Computed values

Within CCSD(T)//ωB97X-D3(BJ), the gas-phase dissociative electron attachment e⁻ + Se(NH2)(OtBu) → Se(NH2)⁻ + OtBu (remark: not checked against measurements) is found to have an E_th (thermochemical, 0 K) of 0.99 eV.
A Ga atom (with a share of the trapped electrons; neighbours O at 1.91, 1.98 and 2.02 Å; nearest metal Ga at 2.65 Å; 1.55 Å from the defect) at an O vacancy holding one H (charge -1; as H on metal; the missing O was bonded to 2 Ga and 1 Zn; nearest metals Ga at 1.5 Å, Ga at 1.5 Å, Zn at 2.1 Å, Zn at 3.5 Å and Zn at 3.6 Å) in amorphous InGaZnO_x (In/Ga/Zn molar ratio 1/4/1) was studied in LAK on r²SCAN geometries (remark: such values missed their lab check; a learned potential made the glass; metals trap two of the electrons, and in HSE06 such forms are almost never as stable as charge +1), where its nuclear quadrupole coupling constant C_Q of ⁷¹Ga equals -29.3 MHz and its asymmetry parameter of the nuclear quadrupole interaction equals 0.21.
Co_Ti in anatase TiO2 (space group I41/amd) (0 charge state, S = 1/2, near-C2v symmetry) was studied in r²SCAN on HSE06 geometries (remark: a lower, rearranged state exists), where its total cobalt spin population equals 0.80 electrons, its total oxygen spin population equals 0.20 electrons and its total titanium spin population equals 0.00 electrons.
Within r²SCAN molecular dynamics, one impact of a neutral 15 eV Ar atom on clean Ge(100) surface with the p(2×2) buckled-dimer reconstruction (normal incidence, impact parameter 1.00 Å to Ge (1.6 Å below the top) and 1.57 Å to another Ge (3.0 Å below the top), slab at 0 K, depths below the host's highest atom, negative above it) (remark: one trajectory, not a mean) is found to have a depth of the incident particle at 44 fs of 0.51 Å, a depth of the incident particle at 56.1 fs of 0.82 Å, a depth of the incident particle at 79.5 fs of 0.99 Å, a depth of the incident particle at 135.7 fs of 0.41 Å, a depth of the incident particle at 180.7 fs of -0.99 Å and a depth of the incident particle at 210.6 fs of -2.07 Å.
Within rev-vdW-DF2, the reaction SiH3CH3* → SiH2CH3* + H* on Si-terminated PtSi(011) (axes b < a < c) precovered with 4.4 PF3 per nm² (A = 1.58 nm²) (remark: this method missed its lab check on clean surfaces' barriers; the layer has a lower arrangement that the search missed; counts from the reactant's rearranged layer; the search may have missed a lower arrangement of the layer) is found to have a change in transition-state energy from the clean surface, with both energies relative to the gas of 0.23 eV.
The reaction O-SiH3* + AcOH → O-SiH2(OAc)* + H2 (co-reactant's ligand exchange; following O-H* + SiH3(NiPr2) → O-SiH3* + HNiPr2; the grafted Si is bonded to one O of the surface) on (101)-oriented alpha-cristobalite SiO2 with a silanol number of 4.9 OH/nm2 (all single silanols) (simulation cell of area 1.63 nm²) was studied in transition-state theory on rev-vdW-DF2//r²SCAN+rVV10 (remark: r2SCAN+rVV10 missed its lab check on barriers), where its decadic logarithm of the unimolecular rate constant (s⁻¹) for reaction of the adsorbed complex at 300 °C equals 2.5 and its decadic logarithm of the unimolecular rate constant (s⁻¹) for reaction of the adsorbed complex at 400 °C equals 3.8.
Within rev-vdW-DF2, the band of the antisymmetric deformation of CH3 bonded to Si (6 modes per cell) at the reacting site after the step N-H* + SiMe3(NMe2) → N-SiMe3* + HNMe2 on saturated GaN(10-10) with one Ga–NH2 bond per topmost Ga and one N–H bond per topmost N (simulation cell of 1.0 nm²) (remark: the product may have lower forms) is found to have a mean harmonic wavenumber weighted by IR intensity of 1405 1/cm.
Within RPBE ΔSCF on r²SCAN+rVV10 geometries, an I atom (bonded to 4 Cu of the surface; one of 2 alike) of reacted SiH2I2 (split into SiH2 (on Cu) and 2 × I (on Cu)) on clean Cu(100) (0.99 nm⁻² coverage) (remark: its lab check passed, but had no case like this; other products may be lower) is found to have an I 3d5/2 binding energy (referenced to the Fermi level, calibrated to one measured line) of 619.67 eV.
Within rev-vdW-DF2 on r²SCAN+rVV10 geometries, the reaction Mg-O + HF → Mg-F + H-O of one molecule with one Mg-O bond in vitreous MgAl2O4 (average of 3 typical bonds) (remark: the same calculation in r2SCAN+rVV10 missed its lab check on reaction energies; a learned potential made the glass; the search is unsure in glasses with a metal; many such bonds gave no path) is found to have an energy of reaction from the separated gas molecule and glass, negative when energetically favored of -0.55 eV.
An In atom (bonded to 5 O; 3.89 Å from the defect) at an O vacancy (charge 0; the missing O was bonded to 1 In and 2 Ga; nearest metals Ga at 1.7 Å, Ga at 2.0 Å, In at 2.4 Å, In at 2.9 Å and Ga at 3.7 Å) in a-In-Ga-O (cation ratio In:Ga = 2:1) was studied in LAK on r²SCAN geometries (remark: such values missed their lab check, which had only other elements; a learned potential made the glass; it may ionize in a larger cell), where its ¹¹⁵In NQCC (C_Q) equals 176 MHz.
Within PBEsol on HSE06 geometries, Pd on Si's site in zinc-blende SiGe (space group F-43m) (an ordered alloy, charge -1, spin 1/2, about C1 symmetry, nucleus: Pd with 4 Ge at 2.39 to 2.42 Å, part of the defect and with the most spin) (remark: not the lowest state that a search found; the ground state is unsure; sensitive to the k-mesh) is found to have a local spin population from Voronoi analysis of 0.111 electrons.
Within r²SCAN+rVV10, Ba,W-codoped polar orthorhombic HfO2 (Pca2₁) with 6.25% Ba and 6.25% W on the cation sites (zero external stress, random alloy modelled by one Hf28Ba2W2O64 SQS) (remark: not checked against measurements) is found to have a one third of the trace of the optical dielectric tensor of 4.86.